Simulation summary

## interstitial H in the Rh(100) subsurface, H: 1.7 at./nm², strongest-binding site 2.15–4.3 Å deep
RPBE on rescaled rev-vdW-DF2 geometries results
remark: the same calculation in rev-vdW-DF2 missed its lab check on pure metals
absorption energy (H taken from gaseous ½ H2, negative if exothermic): 0.36 eV
energy relative to H on the surface: 0.73 eV

## initially bare wurtzite ZnO(10-10), after adsorbing 6.0 HBr per nm², 1.34 nm² cell
r2SCAN+rVV10 results
remark: a rebuilt layer, which a real surface needn't reach
mean Bader charge (added Br bonded to 1 Zn): -0.57 e
mean Br-Zn bond length (added Br bonded to 1 Zn): 2.350 Å

## clean Cu(111), ordered monolayer of the alkyne C12H5F17 (R-C≡CH → RCC* + ½ H2, R = 1H,1H,2H,2H-perfluorodecyl), areal density 3.04 nm⁻², 1-molecule supercell
optB88-vdW on rev-vdW-DF2 geometries results
remark: not checked against measurements; noisy by about 0.05 eV
work function of the uncoated surface: 5.06 eV

## gaseous ethylene glycol, C atom (bonded to 2 H, O and C; one of 2 alike), molecule in vacuo
RPBE ΔSCF on r2SCAN+rVV10 geometries results
core-level C 1s binding energy (from the vacuum level, calibrated to one measured line): 292.22 eV
core-level C 1s binding-energy shift (relative to C bonded to 4 H in gaseous CH4): 1.38 eV

## gas-phase ion-pair formation e⁻ + SiCl2(NMe3) → SiCl2⁻ + NMe3⁺ + e⁻
r2SCAN-D4//ωB97X-D3(BJ) results
remark: not checked against measurements
thermochemical threshold energy at 0 K: 7.30 eV

## abstraction reaction IrF₆ + CH₃ → IrF₅ + CH₃F in the gas phase
r2SCAN-D4//ωB97X-D3(BJ) results
remark: the same calculation in ωB97M-V missed its lab check on transition metals' reaction enthalpies; a ground state's spin is unsure; strong spin-orbit coupling is left out
reaction enthalpy at 298 K: -56.1 kJ/mol

## Nb (space group Im3̄m, #229), vacancy-mediated jump of one Al solute atom into an adjacent vacant Nb site, jump vector (0.5, 0.5, 0.5) in fractional coordinates, jump length 2.86 Å
r2SCAN results
remark: not checked against measurements
energy barrier: 0.91 eV

## monoclinic HfO₂ (space group P2₁/c, #14), indium substituting for hafnium (InHf), total magnetic moment 2 μB for q = +1 and 1 μB for q = 0
DD-r2SCAN results
remark: the same atoms are lower as another defect
mass-weighted displacement ΔQ between the charge states (+1/0): 3.33 amu^½ Å
largest displacement of an atom between the charge states (+1/0): 0.17 Å

## dissociative attachment process e + CFBrI → F⁻ + CBrI in the gas phase
PBE0-D3(BJ)//ωB97X-D3(BJ) results
remark: not checked against measurements
thermochemical threshold energy at 0 K: 1.19 eV

## cubic BAs (space group F4̄3m, #216), titanium substituting for boron (TiB), neutral charge state, 1 unpaired electron, off-site Ti, resembling a vacancy–interstitial pair
PBEsol results
remark: its small supercell probably lowers the symmetry; rough, as its electronic state depends on the k-points
distance from Ti to B (the nearest B among the neighbors of Ti and of its starting site): 2.16 Å
distance from Ti to B (the 2nd nearest B among the neighbors of Ti and of its starting site): 2.17 Å
distance from Ti to B (the 3rd nearest B among the neighbors of Ti and of its starting site): 2.19 Å
distance from Ti to As (the nearest As among the neighbors of Ti and of its starting site): 2.40 Å
distance from Ti to As (the 2nd nearest As among the neighbors of Ti and of its starting site): 2.41 Å
distance from Ti to As (the 3rd nearest As among the neighbors of Ti and of its starting site): 2.43 Å

## bare non-crystalline InGaZnO₄, surface O atom (bonded to Ga, and to Si of the adsorbate; 0.4 Å above the adsorbate-free surface's top heavy atom) beside reacted SiH3(NMe2) (split into C2H8NSi (on O and Zn) and H (on Ga)), adsorption density 0.86 nm⁻²
PBEsol ΔSCF on r2SCAN+rVV10 geometries results
remark: its lab check passed, but had no case like this; one small patch, and a learned potential made the glass; other products may be lower
core-level O 1s binding energy (from the vacuum level of the adsorbate-free surface, calibrated to one measured line): 537.22 eV
core-level O 1s binding-energy shift (relative to the substrate's own line): 1.13 eV

## C₂H₄ on an unpassivated Si(100) wafer surface, p(2×2) with buckled dimers, intact molecule, surface coverage 0.85 nm^-2
r2SCAN+rVV10 results
shortest bond from adsorbate C to surface Si: 1.93 Å
largest change in C-C bond length on adsorption: 0.235 Å
largest change in C-H bond length on adsorption: 0.009 Å

## surface reaction NH₂_ads → NH_ads + H_ads on CoSi(100), Co/Si termination
r2SCAN+rVV10//rev-vdW-DF2 results
remark: the same calculation in rev-vdW-DF2 missed its lab check; the energy of spin polarization is rev-vdW-DF2's; the slab's lower magnetic state isn't used
activation barrier from the adsorbed reactant: 1.61 eV

## the reaction Ir(acac)(CO)2(g) + 6 Al(CH3)2Cl(g) → IrAl3(s) + AlH2(acac)(g) + 2 AlCl3(g) + 6 C2H2(g) + 2 CO(g) + 11 H2(g), acac: acetylacetonate
optB88-vdW//rev-vdW-DF2 results
remark: this method missed its lab check, putting depositions too far uphill
electronic reaction energy: 17.55 eV
reaction free energy with each gas at 1 bar (200 °C): 7.09 eV
reaction free energy with each gas at 1 bar (300 °C): 5.42 eV
reaction free energy with each gas at 1 bar (400 °C): 3.73 eV

## an O vacancy near the interface of amorphous SiO2 on amorphous InGaZnO4, 2.2 Å into the amorphous InGaZnO4 from interface 2, at a site bonded to 1 Ga + 2 Zn, Fermi level at the VBM of amorphous InGaZnO4, against O2 molecules
r2SCAN results
remark: one site in one model; the defect moves or rebonds away from this site; not converged with the cell's size; an unsure charge correction; a lower structure may be missing; not checked against measurements
formation energy (charge +2): 0.50 eV

## nitrogen incorporated in place of oxygen in an amorphous oxide of In, Ga and Zn in the atomic ratio 1:1:2, nearest neighbors of the original O atom: In (2.04 Å), Zn (2.07 Å), Zn (2.10 Å), In (2.17 Å)
DD-PBE0 results
remark: a learned potential made the glass; not checked against measurements, and a related check on crystals missed; a single hole may be bound too weakly; one site in one model
effective correlation energy U: -0.36 eV